Calculated properties

We ran WC on CrMoC (P3m1) (on the lattice of HfMoC) and found that its calculated E_g is 0.0 eV.